polar orthorhombic HfO2 (space group 29) with cation-site Cd at 3.12% and compensating O vacancies on 1.56% of the O sublattice, cell relaxed to zero stress, single Hf31CdO63 SQS, all units switched together through Pbcm, oxygen penetrating the cation planes
functional: HSE06 on r²SCAN+rVV10 geometries
remark: not checked against measurements
barrier height for polarization switching: 193.7 meV per formula unit

eta2-CuAl
functional: r²SCAN
remark: not checked against measurements
Al s-orbital share of the PDOS at E_F: 10 %
percentage Al p character of the projected density of states at the Fermi level: 57 %
Al d-state weight in the summed PDOS at E_F: 1 %
Cu s-orbital share of the PDOS at E_F: 5 %
percentage Cu p character of the projected density of states at the Fermi level: 9 %
Cu d-state weight in the summed PDOS at E_F: 18 %

zincblende aluminium phosphide (No. 216), Si substituting for P, q = -1, no scattering by free electrons or holes
functional: PBEsol (partly with r²SCAN force constants) + T-matrix and Boltzmann transport
remark: the same calculation in r2SCAN missed its lab check on dopants that give free carriers; the defect's scattering is probably a little low; the change in the bonds probably reaches beyond the atoms calculated
concentration of defects at which the phonon thermal conductivity at 300 K falls by 10%: 7.4e+19 cm^-3

amorphous-phase InGaZnO4, In atom (bonded to 6 O; 3.94 Å from the defect) at interstitial H (charge -1; as H on metal; nearest metals Ga at 1.6 Å, Zn at 1.8 Å, Zn at 2.9 Å, Ga at 3.1 Å and Zn at 3.5 Å)
functional: r²SCAN
remark: such values missed their lab check, which had only other elements; a learned potential made the glass; usually not the lowest form at this charge; includes a lasting rearrangement of the glass
QCC C_Q for In-115: -208 MHz
electric field gradient asymmetry parameter: 0.87

SiH4/m-ZrO2(001) (clean surface), 0.93 intact molecules per nm²
functional: rev-vdW-DF2//r²SCAN+rVV10
remark: not checked against measurements; the surface is metastable, as it has a lower form; at best metastable, as a reacted form is lower in r2SCAN+rVV10; a bond of the surface opens
adsorption energy E_ads (negative = exothermic): -1.20 eV

the gas-phase dissociation SeH(NMe2) → Se(NMe2) + H
functional: B2GP-PLYP-D3(BJ)//ωB97X-D3(BJ)
remark: not checked against measurements
0 K bond dissociation energy: 2.61 eV

β-Ga2O3 (space group C2/m) doped with 3.2×10²¹ cm⁻³ S (5.56% substitution on the O sublattice), periodic array of neutral dopants, site beside 3 Ga (1 of them tetrahedral), at the undoped r2SCAN lattice, no spin-orbit coupling
functional: HSE06 on r²SCAN geometries
remark: not checked against measurements
CB group velocity divided by that of the pristine host, corrected for supercell folding and taken at the level one electron per impurity atom would reach: 0.98
fraction of spectral weight remaining in the unfolded conduction band at the one-electron-per-dopant filling level: 91 %
S-projected weight of the conduction band at the E_F expected for one electron per dopant: 3.1 %
percentage contribution of the replaced atom to the undoped conduction band, at the level it would fill to if each dopant gave one electron: 3.2 %

Al(N(CH3)2)3F(ads) on aluminum/rhodium-terminated RhAl(110)
functional: RPBE//rev-vdW-DF2
remark: the same calculation in rev-vdW-DF2 missed its lab check
E_f [Al(s)/CH4(g)/NH3(g)/HF(g)/H2(g) references]: 5.17 eV

amorphous form of HfF4, reaction Hf* + 4 F* + 4 HCl(g) → Hf vacancy + HfCl4(g) + 4 HF(g) at a top Hf atom (originally bonded to 6 F), simulation cell with a 1.39 nm² cross-section parallel to the surface
functional: r²SCAN+rVV10
remark: this method missed its lab check on which materials etch; one site of one small amorphous model
energy change of the overall reaction per etched atom: 3.76 eV

In-Ga-Zn oxide (amorphous, 3:2:1 metal atomic ratio), O atom (bonded to 2 In, 1 Ga and 1 Zn at 1.91 to 2.18 Å), defect-free quenched configuration #2
functional: LAK on r²SCAN geometries
remark: such values missed their lab check; a learned potential made the glass
¹⁷O quadrupole coupling constant (C_Q): -2.10 MHz

β-Si3N4(0001) with 6.0 OH and 6.0 NH per nm², reaction O-H* + MoOF4 → O-MoOF3* + HF, 1.50 nm² cell, gas at 10 Pa
functional: transition-state theory on rev-vdW-DF2//r²SCAN+rVV10
remark: this method missed its lab check on sticking probabilities; from a constrained structure, not a true saddle; includes a surface proton's move; the slab has a lower form; with estimated vibrations
k_B T² d ln k/dT for the reaction from the adsorbed state at 250 °C: 1.10 eV
decadic logarithm of the rate coefficient in s⁻¹ for reaction out of the adsorbed state at 250 °C: 2.6

gaseous CoOF, name: fluorooxocobalt
functional: CCSD(T)//ωB97X-D3(BJ)
remark: not checked against measurements; a ground state's spin is unsure
adiabatic IE: 11.63 eV

P at the Σ5 (210)[001] symmetric tilt grain boundary in fcc Ir, substituting for Ir, 3.03 solute atoms per nm²
functional: PBEsol+SOC + Landauer transport
remark: the same calculation in r2SCAN missed its lab check on pure metals' clean boundaries; may not be converged
solute-induced increase in specific grain boundary resistance: 0.221 fΩ m²
resistance-area product: 0.718 fΩ m²
mean reflection coefficient for electrons: 58.4 %
Landauer conductance per unit area: 0.8140 ×10¹⁵ S/m²

adsorbed Si(CH3)(OH) on Mo(110)
functional: rev-vdW-DF2
remark: this method missed its lab check
reaction energy of formation from gaseous CH4, SiH4, H2O and H2: -2.05 eV

wurtzite GaN (P63mc), Al on Ga's site next to a vacancy of Ga, charge -2, spin 1/2, about C1 symmetry, nucleus: Ga with 4 N at 1.94 to 1.96 Å, 4.74 Å from the atom with the most spin
functional: HSE06
remark: the isotropic part lacks core polarization
smallest-magnitude principal value of the ⁶⁹Ga hyperfine tensor: 5.24 MHz
intermediate-magnitude principal value of the ⁶⁹Ga hyperfine tensor: 5.35 MHz
gallium-69 hyperfine parameter along the principal axis of strongest coupling: 10.8 MHz

cerium-doped tetragonal HfO2 (P42/nmc) at 12.5% cation substitution, dopants stacked in consecutive adjacent cation planes normal to the polar structure's c axis, relaxed lattice, Hf28Ce4O64 simulation cell
functional: r²SCAN
remark: not checked against measurements; the tetragonal cell is distorted, and is tetragonal only on average
ε_∞ (mean): 5.06